DFT results

Cleavage through a sheet of V on Co sites in the (0001) plane of Co [P63/mmc] (4.78 V per nm² or 1 per 4 primitive cells of the plane, neutral cell, cut between atomic planes 1.98 Å apart) was studied in PBEsol, where its rigid decohesion energy at an opening of 2.2 Å equals 4.923 J/m² and its unrelaxed W_sep at large separation equals 5.326 J/m².
Within r2SCAN, cleavage on the (100) plane of Al [Fm-3m] (cut between atomic planes 1.99 Å apart) is found to have a rigid decohesion energy at an opening of 1.4 Å of 1.611 J/m², a rigid decohesion energy at an opening of 1.9 Å of 1.862 J/m², a rigid decohesion energy at an opening of 2.6 Å of 2.041 J/m², a rigid decohesion energy at an opening of 3.6 Å of 2.141 J/m² and an unrelaxed W_sep at large separation of 2.175 J/m².